{"formula": "FePt2Cd", "sg": "I4/mmm, No. 139", "xc": "r²SCAN", "density [g/cm^3]": 14.94, "decomposition energy (negative if stable) [meV atom⁻¹]": 80, "cohesive energy (E_coh) [eV per atom]": 4.57, "DOS(E_F) [per eV per atom]": 0.21}
{"formula": "Li6ZnGeSi2Te2Se8", "sg": "P21", "xc": "r2SCAN+rVV10", "density [g/cm^3]": 3.86, "decomposition energy (negative if stable) [meV atom⁻¹]": 26, "cohesive energy (E_coh) [eV per atom]": 3.47}
{"formula": "CaB5O7F3", "sg": "Cmc21, No. 36", "xc": "r²SCAN", "density [g/cm^3]": 2.65, "decomposition energy (negative if stable) [meV atom⁻¹]": -21, "cohesive energy (E_coh) [eV per atom]": 6.42}
{"formula": "florenskyite (TiFeP)", "xc": "r²SCAN", "density [g/cm^3]": 5.93, "decomposition energy (negative if stable) [meV atom⁻¹]": 16, "cohesive energy (E_coh) [eV per atom]": 5.23, "DOS(E_F) [per eV per atom]": 0.58}
{"formula": "Zr8TiNbZn2Sb4", "sg": "I-42m, No. 121", "xc": "r²SCAN", "density [g/cm^3]": 7.50, "decomposition energy (negative if stable) [meV atom⁻¹]": 1, "cohesive energy (E_coh) [eV per atom]": 5.01, "DOS(E_F) [per eV per atom]": 0.67}
{"formula": "La2TeO6", "sg": "P212121", "xc": "r²SCAN", "density [g/cm^3]": 6.11, "decomposition energy (negative if stable) [meV atom⁻¹]": -164, "cohesive energy (E_coh) [eV per atom]": 5.76}
{"formula": "Rb2BaO2", "sg": "P-3m1", "xc": "r2SCAN+rVV10", "density [g/cm^3]": 4.67, "decomposition energy (negative if stable) [meV atom⁻¹]": 48, "cohesive energy (E_coh) [eV per atom]": 3.68}
{"formula": "Nb2CSe2", "sg": "P63mc", "xc": "r2SCAN+rVV10", "density [g/cm^3]": 6.87, "decomposition energy (negative if stable) [meV atom⁻¹]": 45, "cohesive energy (E_coh) [eV per atom]": 6.22, "DOS(E_F) [per eV per atom]": 0.14}
{"formula": "LiSn2O3(OH)3", "sg": "Pmn21, No. 31", "xc": "r2SCAN+rVV10", "density [g/cm^3]": 5.28, "decomposition energy (negative if stable) [meV atom⁻¹]": 10, "cohesive energy (E_coh) [eV per atom]": 4.36}
{"formula": "GaAs3O9", "sg": "Cc", "xc": "r²SCAN", "density [g/cm^3]": 4.20, "decomposition energy (negative if stable) [meV atom⁻¹]": 34, "cohesive energy (E_coh) [eV per atom]": 4.23}
{"formula": "Ca7SnNb8F48", "sg": "Cm, No. 8", "xc": "r2SCANh", "density [g/cm^3]": 2.87, "decomposition energy (negative if stable) [meV atom⁻¹]": 28}
{"formula": "Mg2CdF6", "sg": "P42/mnm, No. 136", "xc": "PBEsol", "density [g/cm^3]": 4.12}